## Ge$_{2}$MgRu$_{2}$ (I4/mmm, no. 139), (100) slab, 6.3 Å thin film
r2SCAN+SOC results
density of states within about 0.2 eV of the Fermi level: 0.477 states/eV per atom